Simulation summary

the gas-phase abstraction SiHCl3 + H → SiHCl2 + HCl by ωB97X-D3(BJ) -> bond length r(Si–Cl) (reactant 1, reacting bond) 2.03 Å, BO_Mayer(Si–Cl) of the reacting bond in reactant 1 1.22, atomic charge of Si in the first reactant from Hirshfeld population analysis 0.35 e
second transition state in the aqueous cleavage of the Si-Cl bond of SiCl(OH)2-Cl by HF, 3 further explicit waters, etchant at 1 mol/L, associative path; at this point: Si-Cl breaks by B3LYP-D4/C-PCM -> interatomic distance r(Si-Cl) for the bond to the departing group 2.544 Å, unsigned wavenumber of the imaginary mode 93 cm-1
transition state for the gas-phase ligand-exchange reaction CuCl + Si2H6 → CuH + SiH3SiH2Cl, singlet pathway by ωB97X-D3(BJ) -> forming Si–Cl bond length 2.77 Å, Mayer bond order of the incipient Si···Cl bond 0.30
transition state of the gas-phase reaction HfCp2Cl2 + SiH(NH2)3 → HfHCp2Cl + SiCl(NH2)3, singlet path; second reactant: a molecular model of a hydride on nitride; surface modeled: silicon nitride by ωB97X-D3(BJ) -> forming Si–Cl bond length 2.14 Å, Mayer bond order of the incipient Si···Cl bond 0.90
transition state for the gas-phase ligand-exchange reaction HfCl4 + SiH(CH3)3 → HfHCl3 + SiCl(CH3)3, singlet pathway by ωB97X-D3(BJ) -> forming Si–Cl bond length 2.38 Å, Mayer bond order of the incipient Si···Cl bond 0.60
gas-phase reaction SiCl(CH3)3 + cyclo[OSiH2OSiH2OSiH2OSiH2] → Si(CH3)3(OSiH2OSiH2OSiH2OSiH2Cl), second reactant: a molecular model of a siloxane ring of four Si; surface modeled: silica by ωB97X-D3(BJ) -> bond length r(Si–Cl) (reactant 1, reacting bond) 2.08 Å, BO_Mayer(Si–Cl) of the reacting bond in reactant 1 1.09, atomic charge of Si in the first reactant from Hirshfeld population analysis 0.39 e, length of the reacting Si–O bond in the second reactant 1.63 Å, MBO(Si–O) for the reacting bond in the second reactant 1.12, Hirshfeld charge of the reacting Si atom in the second reactant 0.5 e
gas-phase ScCl3 + SiH2I2 ligand-exchange product complex before dissociation into ScCl2I and SiH2ClI, 2S+1 = 1 by ωB97X-D3(BJ) -> Si-Cl bond distance (bond that forms during the reaction) 2.12 Å, Si–Cl Mayer BO (bond made in the reaction) 0.89
saddle point for the gas-phase WCl5 + Si2H6 → W(SiH3)Cl4 + SiH3Cl silylation reaction, reaction path with 2S+1 = 2 by ωB97X-D3(BJ) -> forming Si–Cl bond length 2.24 Å, Mayer bond order of the incipient Si···Cl bond 0.75
intermediate in the aqueous cleavage of the Si-Cl bond of SiH3-Cl by HF2⁻, 3 further explicit waters, etchant at 1 mol/L, associative path; at this point: adduct by B3LYP-D4/C-PCM -> interatomic distance r(Si-Cl) for the bond to the departing group 2.709 Å, Si-F bond length (entering group) 1.700 Å, new bond–leaving group bond angle 178 degrees
transition state of the gas-phase oxidative addition Rh(acac) + SiH2Cl2 → Rh(SiH2Cl)(acac)Cl, singlet path, step 2 of 2; acac: acetylacetonate by ωB97X-D3(BJ) -> distance between the Si and Cl atoms whose bond is broken in the reaction 2.52 Å, Mayer bond order of the Si–Cl bond broken in the reaction 0.45, Rh-Si bond distance (bond that forms during the reaction) 2.20 Å, Rh–Si Mayer BO (bond made in the reaction) 0.99, Rh-Cl bond distance (bond that forms during the reaction) 2.32 Å, Rh–Cl Mayer BO (bond made in the reaction) 0.69
gas-phase reaction MoOCl4 + SiCl(OSiH3)3 → Mo(OSi(OSiH3)3)Cl5, second reactant: a molecular model of a chloride; surface modeled: silica by ωB97X-D3(BJ) -> r_Si–Cl (broken bond, product geometry) 5.44 Å, Si–Cl Mayer bond order in the product (broken bond) 0.00, distance between the newly bonded Mo and Cl atoms in the product 2.27 Å, Mayer bond order of the product's new molybdenum–chlorine bond 1.20, distance between the newly bonded Si and O atoms in the product 1.69 Å, Mayer bond order of the product's new silicon–oxygen bond 0.86
transition state of the gas-phase ligand exchange ZrCl4 + SiH3N(CH3)2 → Zr(N(CH3)2)Cl3 + SiH3Cl, singlet pathway by ωB97X-D3(BJ) -> forming Si–Cl bond length 2.16 Å, Mayer bond order of the incipient Si···Cl bond 0.84
saddle point for the gas-phase IrCl3 + Si2H6 → Ir(SiH3)Cl2 + SiH3Cl silylation reaction, via the spin-triplet route by ωB97X-D3(BJ) -> forming Si–Cl bond length 2.26 Å, Mayer bond order of the incipient Si···Cl bond 0.74
the gas-phase abstraction SiH2Cl2 + H → SiH2Cl + HCl by ωB97X-D3(BJ) -> bond length r(Si–Cl) (reactant 1, reacting bond) 2.04 Å, BO_Mayer(Si–Cl) of the reacting bond in reactant 1 1.18, atomic charge of Si in the first reactant from Hirshfeld population analysis 0.35 e
gaseous SiCl2(OSiMe3)⁺, singlet, cation of: dichloro(trimethylsiloxo)silicon by ωB97X-D3(BJ) -> Si–Cl distance (center to ligand) 1.956 Å, Si–O distance (center to ligand) 1.534 Å, Cl-Si-Cl angle (at the central atom) 117 degrees, smallest Cl-Si-O angle (at the central atom) 120 degrees, largest Cl-Si-O angle (at the central atom) 122 degrees
gaseous SiCl(NH2)2, name: diamidochlorosilicon by ωB97X-D3(BJ) -> distance between Si and Cl 2.085 Å, Si–N distance (center to ligand) 1.714 Å, minimum Cl-Si-N angle 104 degrees, ∠(Cl–Si–N)_max 116 degrees, angle N-Si-N 106 degrees